Calculated properties

interstitial H at the coincidence interface of B20 CoSi(001) with Ta-terminated WC-type TaN(0001), one solute atom per 1.54 nm², matched at 8:21 surface cells, rotated by 0°, TaN strained by -0.5% and -1.5% / RPBE (remark: the same calculation in r2SCAN missed its lab check; an idealized interface, with no sites tried inside the TaN; the interface was relaxed in a higher electronic state; the host has moments that may be an artifact; the conductor would break within itself first) / change in ideal work of separation per segregant atom, Rice-Wang thermodynamic model, segregant on the CoSi fracture surface (negative if embrittling): -0.22 eV
As substituting for Si at the coincidence interface of tetragonal WSi2(110) with Ti-terminated TiN(111), one solute atom per 0.71 nm², matched at 4:9 surface cells, rotated by 0.2°, TiN strained by 1.2% and 0.4% / PBEsol (remark: the same calculation in r2SCAN missed its lab check; an idealized interface, with no sites tried inside the TiN; the conductor would break within itself first) / change in ideal work of separation per segregant atom, Rice-Wang thermodynamic model, segregant on the TiN fracture surface (negative if embrittling): -1.08 eV
N segregant at the coincidence interface between Cu(111) and β-Si₃N₄(0001), one solute atom per 0.50 nm², matched at 9:1 surface cells, rotated by 0°, Si3N4 strained by -0.3% and -0.3% / PBEsol (remark: the same calculation in r2SCAN missed its lab check; an idealized interface, with no sites tried inside the Si3N4; the conductor would break within itself first; the fracture surfaces are metastable; includes a transfer of charge that parted faces wouldn't have) / change in ideal work of separation per segregant atom, Rice-Wang thermodynamic model, segregant on the Si₃N₄ fracture surface (negative if embrittling): 0.40 eV
P-segregated Mo(001)/TiN(001) coincidence interface, one solute atom per 0.79 nm², matched at 8:9 surface cells, rotated by 45°, TiN strained by -0.7% and -0.7% / PBEsol (remark: the same calculation in r2SCAN missed its lab check; an idealized interface, with no sites tried inside the TiN) / Δ(2γ_int) per solute atom in the Rice-Wang model, solute on the Mo fracture surface (negative = embrittling): -0.79 eV
O atom at a Σ9 [11̄0] asymmetric tilt boundary with (111)/(1̄1̄5) boundary planes in fcc Cu, one solute atom per 1.00 nm² / RPBE (remark: only its sign in r2SCAN was checked against measurements) / Rice-Wang ΔW_sep per solute, no solute migration to a better surface site after cleavage (< 0 embrittling): -1.15 eV
interfacial Th at coincident Ir(111)/TiN(001), one solute atom per 1.02 nm², matched at 16:11 surface cells, rotated by 4.3°, TiN strained by 3.6% and 0.3% / PBEsol (remark: the same calculation in r2SCAN missed its lab check; an idealized interface, with no sites tried inside the TiN) / Δ(2γ_int) per solute atom in the Rice-Wang model, solute on the Ir fracture surface (negative = embrittling): -2.36 eV
Cl segregated at the Σ3 (112)[11̄0] symmetric tilt grain boundary in fcc Rh, one solute atom per 0.71 nm² / PBEsol (remark: only its sign in r2SCAN was checked against measurements) / Rice-Wang change in cleavage work per impurity atom (negative when embrittling), impurity at its minimum-energy site on either cleaved surface: -4.10 eV
F segregated at the Σ9 (221)[11̄0] symmetric tilt grain boundary in fcc Ir, one solute atom per 0.89 nm² / r2SCAN (remark: only its sign was checked against measurements) / Rice-Wang ΔW_sep per solute, no solute migration to a better surface site after cleavage (< 0 embrittling): -1.94 eV / ΔW_sep per unit area, no solute redistribution after cleavage: -0.35 J/m^2
P substituting for Ru at the Σ3 (112)[1-10] symmetric tilt grain boundary in CsCl-type RuAl, one solute atom per 0.87 nm² / r2SCAN (remark: not checked against measurements; the host has moments that may be an artifact) / Rice-Wang change in cleavage work per impurity atom (negative when embrittling), impurity at its minimum-energy site on either cleaved surface: -3.27 eV / work of separation with solute minus that without, per area (solute at the most stable site of either fracture surface): -0.60 J/m^2 / E_seg^FS (substitutional in bulk RuAl → lowest-energy site on either fracture surface, negative = bound): -4.30 eV
Cl at the CSL interface of Ir(111) with two graphene layers, one solute atom per 0.83 nm², matched at 13:16 surface cells, rotated by 13.9°, graphene strained by -0.5% and -0.5% / RPBE+D4 (remark: the same calculation in r2SCAN missed its lab check; an idealized interface, with no sites tried inside the graphene) / Rice-Wang strengthening potency per solute atom for solute remaining on graphene after fracture (negative for an embrittler): 0.49 eV
hcp-Ru STGB (202̄1)[12̄10] with H solute, one solute atom per 0.72 nm² / RPBE (remark: only its sign in r2SCAN was checked against measurements) / Rice-Wang change in cleavage work per impurity atom (negative when embrittling), impurity at its minimum-energy site on either cleaved surface: -0.70 eV
Ti substituting for Al at the Σ3 (112)[1-10] symmetric tilt grain boundary in L12 Al3Sc, one solute atom per 1.64 nm² / RPBE (remark: not checked against measurements; the cut leaves faces that lie above the crystal's plain ones) / Rice-Wang change in cleavage work per impurity atom (negative when embrittling), impurity at its minimum-energy site on either cleaved surface: 0.31 eV
sulfur at the coincidence-lattice interface of rhodium (111) with the titanium-terminated (111) face of TiN, one solute atom per 1.00 nm², matched at 16:13 surface cells, rotated by 13.9°, TiN strained by -0.4% and -0.4% / r2SCAN (remark: this method missed its lab check; an idealized interface, with no sites tried inside the TiN; the conductor would break within itself first) / change in ideal work of separation per segregant atom, Rice-Wang thermodynamic model, segregant on the TiN fracture surface (negative if embrittling): -3.96 eV / solute-induced change in the work of separation per unit area, with the solute left on the TiN fracture surface: -0.63 J/m^2
S_Si substitutional defect at the coincidence interface formed by the Si-terminated (111) surfaces of NiSi₂ and zinc-blende SiC, one solute atom per 1.13 nm², matched at 9:13 surface cells, rotated by 13.9°, SiC strained by 2.9% and 2.9% / PBEsol (remark: the same calculation in r2SCAN missed its lab check; an idealized interface, with no sites tried inside the SiC; the conductor would break within itself first) / change in ideal work of separation per segregant atom, Rice-Wang thermodynamic model, segregant on the NiSi₂ fracture surface (negative if embrittling): -0.42 eV
P segregated to the coincidence interface between Ru(0001) and Si-terminated 3C-SiC(111), one solute atom per 0.76 nm², matched at 4:3 surface cells, rotated by 30°, SiC strained by 1.4% and 1.4% / PBEsol (remark: the same calculation in r2SCAN missed its lab check; an idealized interface, with no sites tried inside the SiC; includes a transfer of charge that parted faces wouldn't have) / change in ideal work of separation per segregant atom, Rice-Wang thermodynamic model, segregant on the SiC fracture surface (negative if embrittling): -1.73 eV
H at the coincidence interface of Mo(110) with Al-terminated α-Al2O3(0001), one solute atom per 0.77 nm², matched at 11:4 surface cells, rotated by 7.1°, Al2O3 strained by 2.4% and -3.9% / r2SCAN (remark: this method missed its lab check; an idealized interface, with no sites tried inside the Al2O3; the cell's two interfaces act on each other across the thin layer) / Δ(2γ_int) per solute atom in the Rice-Wang model, solute on the Mo fracture surface (negative = embrittling): -0.22 eV / change in work of separation per unit area (solute on the Mo fracture surface): -0.05 J/m^2
Ag at the coincidence interface of Cu(111) with N-terminated TiN(111), one solute atom per 0.66 nm², matched at 4:3 surface cells, rotated by 30°, TiN strained by -2.4% and -2.4% / RPBE (remark: the same calculation in r2SCAN missed its lab check; an idealized interface, with no sites tried inside the TiN) / Δ(2γ_int) per solute atom in the Rice-Wang model, solute on the Cu fracture surface (negative = embrittling): -0.44 eV
Co at the Cu(111)/N-terminated wurtzite AlN(0001̄) coincidence interface, one solute atom per 0.72 nm², matched at 13:9 surface cells, rotated by 13.9°, AlN strained by -2.2% and -2.2% / RPBE (remark: the same calculation in r2SCAN missed its lab check; an idealized interface, with no sites tried inside the AlN; the fracture surfaces are metastable; the conductor would break within itself first; includes a transfer of charge that parted faces wouldn't have) / change in ideal work of separation per segregant atom, Rice-Wang thermodynamic model, segregant on the AlN fracture surface (negative if embrittling): -1.52 eV
C segregant at the O-terminated Rh(111)/SiO₂(0001) coincidence interface (SiO₂ as α-quartz), one solute atom per 0.81 nm², matched at 13:4 surface cells, rotated by 13.9°, SiO2 strained by -1.5% and -1.5% / PBEsol (remark: the same calculation in r2SCAN missed its lab check; an idealized interface, with no sites tried inside the SiO2; the fracture surfaces are metastable; the bare oxygen-rich face may have a lower form) / Δ(2γ_int) per solute atom in the Rice-Wang model, solute on the Rh fracture surface (negative = embrittling): -0.66 eV
O segregant at the Ta-terminated Rh(111)/WC-type TaN(0001) coincidence interface, one solute atom per 1.00 nm², matched at 16:13 surface cells, rotated by 13.9°, TaN strained by 1.5% and 1.5% / r2SCAN (remark: this method missed its lab check; an idealized interface, with no sites tried inside the TaN; the host has moments that may be an artifact; the conductor would break within itself first) / change in ideal work of separation per segregant atom, Rice-Wang thermodynamic model, segregant on the TaN fracture surface (negative if embrittling): -3.07 eV / solute-induced change in the work of separation per unit area, with the solute left on the TaN fracture surface: -0.49 J/m^2
B substituting for Si at the Σ5 (310)[001] symmetric tilt grain boundary in fluorite CoSi2, one solute atom per 0.89 nm² / r2SCAN (remark: not checked against measurements; the host has moments that may be an artifact; the fracture surfaces are metastable) / Rice-Wang change in cleavage work per impurity atom (negative when embrittling), impurity at its minimum-energy site on either cleaved surface: 0.21 eV / work of separation with solute minus that without, per area (solute at the most stable site of either fracture surface): 0.04 J/m^2 / E_seg^FS (substitutional in bulk CoSi₂ → lowest-energy site on either fracture surface, negative = bound): -1.78 eV
Mo(C) Σ3 (111)/[11̄0] symmetric tilt grain boundary, bcc Mo host with C at the boundary, one solute atom per 0.69 nm² / RPBE (remark: only its sign in r2SCAN was checked against measurements) / Rice-Wang change in cleavage work per impurity atom (negative when embrittling), impurity at its minimum-energy site on either cleaved surface: 0.82 eV
F_i at the Σ5 (310)[001] STGB of CsCl-type IrAl, one solute atom per 0.85 nm² / RPBE (remark: not checked against measurements) / Rice-Wang change in cleavage work per impurity atom (negative when embrittling), impurity at its minimum-energy site on either cleaved surface: -2.77 eV
W_Al at the Σ5 (310)[001] STGB of CsCl-type RhAl, one solute atom per 0.84 nm² / RPBE (remark: not checked against measurements) / Rice-Wang change in cleavage work per impurity atom (negative when embrittling), impurity at its minimum-energy site on either cleaved surface: 0.00 eV
tantalum at the (0001)/(0001) ruthenium–titanium coincidence interface, one solute atom per 1.01 nm², matched at 16:13 surface cells, rotated by 13.9°, Ti strained by 2.2% and 2.2% / PBEsol (remark: the same calculation in r2SCAN missed its lab check; an idealized interface, with no sites tried inside the Ti; the conductor would break within itself first) / Δ(2γ_int) per solute atom in the Rice-Wang model, solute on the Ti fracture surface (negative = embrittling): 3.04 eV
B on the Si sublattice at the coincidence-site interface of B20 CoSi(001) and O-terminated α-quartz SiO₂(0001), one solute atom per 1.54 nm², matched at 8:7 surface cells, rotated by 0°, SiO2 strained by 2.9% and 1.8% / r2SCAN (remark: this method missed its lab check; an idealized interface, with no sites tried inside the SiO2; the partner has distorted; the host has moments that may be an artifact; the interface was relaxed in a higher electronic state; the conductor would break within itself first; the fracture surfaces are metastable; the bare oxygen-rich face may have a lower form) / change in ideal work of separation per segregant atom, Rice-Wang thermodynamic model, segregant on the CoSi fracture surface (negative if embrittling): -0.19 eV / solute-induced change in the work of separation per unit area, with the solute left on the CoSi fracture surface: -0.02 J/m^2
Si-site As at the commensurate MoSi₂(110)/TaN(0001) heterointerface, with tetragonal MoSi₂ and Ta-terminated TaN of WC type, one solute atom per 0.71 nm², matched at 4:9 surface cells, rotated by 0.1°, TaN strained by 2.8% and 2.5% / PBEsol (remark: the same calculation in r2SCAN missed its lab check; an idealized interface, with no sites tried inside the TaN; the conductor would break within itself first) / change in ideal work of separation per segregant atom, Rice-Wang thermodynamic model, segregant on the TaN fracture surface (negative if embrittling): -1.83 eV
Si_Al substitutional defect at the Σ7 (321)[1̄11] symmetric tilt GB in NiAl (CsCl type), one solute atom per 0.92 nm² / r2SCAN (remark: not checked against measurements) / Rice-Wang change in cleavage work per impurity atom (negative when embrittling), impurity at its minimum-energy site on either cleaved surface: 0.04 eV / work of separation with solute minus that without, per area (solute at the most stable site of either fracture surface): 0.01 J/m^2 / E_seg^FS (substitutional in bulk NiAl → lowest-energy site on either fracture surface, negative = bound): -0.50 eV
interstitial N at the coincidence interface of Si-terminated CoSi2(111) with two sheets of graphene, one solute atom per 1.10 nm², matched at 3:7 surface cells, rotated by 10.9°, graphene strained by 0.1% and 0.1% / RPBE+D4 (remark: the same calculation in r2SCAN missed its lab check; an idealized interface, with no sites tried inside the graphene) / Rice-Wang strengthening potency per solute atom for solute remaining on graphene after fracture (negative for an embrittler): 3.98 eV
interfacial Zn in the Ru(0001)/Ti-TiN(111) coincidence interface (Ti-terminated TiN), one solute atom per 1.01 nm², matched at 16:13 surface cells, rotated by 13.9°, TiN strained by 0.3% and 0.3% / RPBE (remark: the same calculation in r2SCAN missed its lab check; an idealized interface, with no sites tried inside the TiN; the conductor would break within itself first) / change in ideal work of separation per segregant atom, Rice-Wang thermodynamic model, segregant on the TiN fracture surface (negative if embrittling): -0.50 eV
S substituting for Co at the coincidence interface of Si-terminated CoSi2(111) with Si-terminated 3C-SiC(111), one solute atom per 1.10 nm², matched at 9:13 surface cells, rotated by 13.9°, SiC strained by 1.5% and 1.5% / RPBE (remark: the same calculation in r2SCAN missed its lab check; an idealized interface, with no sites tried inside the SiC) / change in ideal work of separation per segregant atom, Rice-Wang thermodynamic model, segregant on the CoSi₂ fracture surface (negative if embrittling): -1.63 eV
S at the coincidence interface of Mo(110) with β-Si3N4(0001), one solute atom per 1.05 nm², matched at 15:2 surface cells, rotated by 19.5°, Si3N4 strained by 3.6% and 1.5% / PBEsol (remark: the same calculation in r2SCAN missed its lab check; an idealized interface, with no sites tried inside the Si3N4; the fracture surfaces are metastable; includes a transfer of charge that parted faces wouldn't have) / change in ideal work of separation per segregant atom, Rice-Wang thermodynamic model, segregant on the Si₃N₄ fracture surface (negative if embrittling): -0.59 eV